First-principles data

La_Pt at the unstable stacking fault along the 1/6[112̄] slip path on (111) in Pt (space group Fm3̄m) was studied in DFT-r2SCAN, where its Bader charge of La (on the site nearest the fault plane) equals 1.50 e, its distance from La to its nearest atom (on the site nearest the fault plane) equals 2.849 Å, its Bader charge of La (far from the fault) equals 1.48 e, its distance from La to its nearest atom (far from the fault) equals 2.847 Å and its relaxation volume (far from the fault) equals 13.1 Å³.
Within DFT-r2SCAN, vacancy-mediated migration of La in IrSi (space group Pnma) (at a Si lattice site with a paired Si vacancy, cell axes ordered b < a < c) is found to have a Bader charge of La (at the transition state) of 1.39 e, a magnetic moment of La (at the transition state) of 0 μB, a relaxation volume (at the transition state) of 14.3 Å³, a shortest La-Ir distance (at the transition state) of 2.62 Å and a shortest La-Si distance (at the transition state) of 2.97 Å.